DFT results

We ran r2SCAN+rVV10 on MnCrSe2 (Pmc21, no. 26) and found that its density ρ is 4.61 g cm⁻³, its energy above the lowest-energy combination of other phases is 196 meV atom⁻¹, its energy of cohesion is 3.79 eV atom⁻¹ and its density of states at the Fermi level is 0.49 per eV per atom.

We ran r2SCAN+rVV10 on Cu3Mn2O4F2 (P-1, no. 2) and found that its density ρ is 5.47 g cm⁻³ and its energy of cohesion is 4.52 eV atom⁻¹.

We ran r²SCAN on RaMnAs2 (Pmm2, no. 25) and found that its density ρ is 6.55 g cm⁻³, its energy above the lowest-energy combination of other phases is 65 meV atom⁻¹, its energy of cohesion is 3.47 eV atom⁻¹ and its density of states at the Fermi level is 0.11 per eV per atom.

When NiSe2 (Pa-3) is measured, the density is 6.72 g/cm³ (pyrite, powder, 298 K, pycnometry). We ran PBE on pyrite-type NiSe2 and found that its density ρ is 6.88 g cm⁻³, its energy above the lowest-energy combination of other phases is 42 meV atom⁻¹, its energy of cohesion is 3.56 eV atom⁻¹ and its density of states at the Fermi level is 0.61 per eV per atom.

When TlYO2 (P63/mmc, no. 194) is calculated with PBE, the density ρ is 7.83 g cm⁻³, the energy above the lowest-energy combination of other phases is 93 meV atom⁻¹ and the energy of cohesion is 5.46 eV atom⁻¹.

When GeH3Br (Cmc21) is calculated with rev-vdW-DF2, the density ρ is 2.96 g cm⁻³.

When Li3V2O5 (P1, no. 1) is calculated with r2SCAN+U, the density ρ is 3.91 g cm⁻³ and the energy above the lowest-energy combination of other phases is 28 meV atom⁻¹.

We ran r²SCAN on ThOsGe3 (I4mm, no. 107) and found that its density ρ is 10.79 g cm⁻³, its energy of cohesion is 5.64 eV atom⁻¹ and its density of states at the Fermi level is 0.27 per eV per atom.

We ran r²SCAN on La4Au3Zn4Si3 (Amm2, no. 38) and found that its density ρ is 8.00 g cm⁻³, its energy above the lowest-energy combination of other phases is 19 meV atom⁻¹, its energy of cohesion is 4.00 eV atom⁻¹ and its density of states at the Fermi level is 0.70 per eV per atom.

We ran r2SCAN+U on Ra2CoPdO4 (I4/mmm) and found that its density ρ is 8.51 g cm⁻³ and its energy above the lowest-energy combination of other phases is 76 meV atom⁻¹.

We ran r²SCAN on Na3(HSO4)(SO4)·H2O (P1) and found that its density ρ is 2.28 g cm⁻³, its energy above the lowest-energy combination of other phases is 30 meV atom⁻¹ and its energy of cohesion is 4.09 eV atom⁻¹.

We ran r²SCAN on Ni7Se6 (P-62m, no. 189) and found that its density ρ is 7.26 g cm⁻³, its energy above the lowest-energy combination of other phases is 128 meV atom⁻¹, its energy of cohesion is 3.87 eV atom⁻¹ and its density of states at the Fermi level is 0.21 per eV per atom.

We ran r2SCAN+rVV10 on LiAg3HfSe4 (P-43m, no. 215) and found that its density ρ is 5.93 g cm⁻³, its energy above the lowest-energy combination of other phases is 93 meV atom⁻¹ and its energy of cohesion is 3.92 eV atom⁻¹.

We ran r²SCAN on Ra2AcSbO6 (R-3) and found that its density ρ is 8.60 g cm⁻³, its energy above the lowest-energy combination of other phases is -69 meV atom⁻¹ and its energy of cohesion is 5.37 eV atom⁻¹.

We ran r2SCAN+rVV10 on BOCl (Pca21, no. 29) (spin-unpolarized) and found that its density ρ is 2.76 g cm⁻³ and its energy of cohesion is 5.36 eV atom⁻¹.

When Gd6PdGa3 (Immm, no. 71) is calculated with r²SCAN, the density ρ is 8.13 g cm⁻³, the energy above the lowest-energy combination of other phases is 40 meV atom⁻¹, the energy of cohesion is 4.25 eV atom⁻¹ and the density of states at the Fermi level is 0.79 per eV per atom.